DFT results

RPBE on rescaled PBEsol geometries gives the Si adatom on the (111) surface of cubic Cu [Fm-3m] (unreconstructed vicinal (557) surface with A-type steps (close-packed, square microfacet), terrace width 12.4 Å, one Si per 7.6 Å of step length, Si in the hcp hollow site at the terrace center, bound to 3 terrace Cu atoms) (remark: not checked against measurements) an energy relative to its best terrace site of 0.03 eV.
RPBE on rescaled PBEsol geometries gives adsorbed atomic Si on the (0001) surface of Ru [P63/mmc] (unreconstructed, with the A step (close-packed, with a square microfacet), on the vicinal (01-19) surface with terraces 10.5 Å wide on average, between A and B steps in turn, one Si per 8.1 Å of step, with Si at the step, bonded to 2 Ru of the step's foot, 2 Ru of the step's edge and 1 Ru of the terrace) (remark: not checked against measurements) an energy relative to its best terrace site of -1.05 eV.